Simulation summary

Within HSE06, Be1 Mg2 Se1 Te2 (space group No. 44) (+2.4% isotropic strain within the (010) plane) is found to have a length of lattice vector a of 4.266 Å, a b-axis length of 12.70 Å, a cell length c of 6.200 Å, a theoretical density of 3.874 g cm⁻³, a mean nearest-neighbour (NN) spacing of 2.494 Å and a shortest Te nearest-neighbour distance of 2.443 Å.